Computed values

formula  symmetry  system  theory  surface energy γ [J m-2]
SrPt$_2$Al  R$\bar{3}$m, #166  (10$\bar{1}$4) surface  DFT-PBEsol  1.02